First-principles data

InGaAl2Sb2As2 in Cm was studied in PET-OMat-S (machine-learned potential), where its longitudinal sound velocity v_l (polycrystalline) equals 4.403 km/s, its aggregate shear-wave velocity V_S equals 2.512 km/s and its Debye characteristic temperature from elastic data equals 272.8 K.

CaLaRu4P4 in Cmmm was studied in HSE12s, where its longitudinal sound velocity v_l (polycrystalline) equals 5.048 km/s, its aggregate shear-wave velocity V_S equals 3.139 km/s and its Debye characteristic temperature from elastic data equals 403.2 K.

Within DFT (PBEsol), BaSiSr in F-43m is found to have a longitudinal sound velocity v_l (polycrystalline) of 3.402 km/s, an aggregate shear-wave velocity V_S of 1.839 km/s and a Debye characteristic temperature from elastic data of 181.1 K.

Within DFT (PBEsol), Ge₆Si₃Sn in Cm is found to have a longitudinal sound velocity v_l (polycrystalline) of 5.429 km/s, an aggregate shear-wave velocity V_S of 3.258 km/s and a Debye characteristic temperature from elastic data of 377.6 K.

zinc-blende HgTe was studied in DFT (PBEsol), where its longitudinal sound velocity v_l (polycrystalline) equals 2.781 km/s, its aggregate shear-wave velocity V_S equals 1.346 km/s and its Debye characteristic temperature from elastic data equals 138.2 K. Measurements on it find a longitudinal speed of sound of 2.76 km/s (298 K) and a Debye temperature of 143 K (zincblende, T → 0 limit, from elastic constants, ultrasonic pulse superposition).

CoMnNiTl in F-43m was studied in PET-OMat-S (machine-learned potential), where its longitudinal sound velocity v_l (polycrystalline) equals 3.977 km/s, its aggregate shear-wave velocity V_S equals 1.959 km/s and its Debye characteristic temperature from elastic data equals 270.6 K.

HfTaMo4 in Cmmm was studied in DFT (PBEsol), where its longitudinal sound velocity v_l (polycrystalline) equals 5.448 km/s, its aggregate shear-wave velocity V_S equals 2.921 km/s and its Debye characteristic temperature from elastic data equals 382.4 K.

FeHgPt₂ in P4/mmm was studied in DFT (PBEsol), where its longitudinal sound velocity v_l (polycrystalline) equals 3.902 km/s, its aggregate shear-wave velocity V_S equals 1.781 km/s and its Debye characteristic temperature from elastic data equals 240.6 K.

Within DFT (PBEsol), FeGeMn₂ in P4/mmm is found to have a longitudinal sound velocity v_l (polycrystalline) of 6.396 km/s, an aggregate shear-wave velocity V_S of 3.492 km/s and a Debye characteristic temperature from elastic data of 511.8 K.

Within PET-OMAD-S (machine-learned potential), Mg6In2N in Fm-3m is found to have a longitudinal sound velocity v_l (polycrystalline) of 4.702 km/s, an aggregate shear-wave velocity V_S of 2.575 km/s and a Debye characteristic temperature from elastic data of 319.9 K.

BiLuO₆Sr₂ in Fm-3m was studied in SevenNet-l3i5+D3(BJ) (machine-learned potential) (remark: doubtful: the cell is unstable against strain in DFT), where its longitudinal sound velocity v_l (polycrystalline) equals 5.559 km/s, its aggregate shear-wave velocity V_S equals 3.091 km/s and its Debye characteristic temperature from elastic data equals 415.6 K.

Within PET-OMat-S (machine-learned potential), AsMgPt in F-43m is found to have a longitudinal sound velocity v_l (polycrystalline) of 3.736 km/s, an aggregate shear-wave velocity V_S of 1.509 km/s and a Debye characteristic temperature from elastic data of 190.1 K.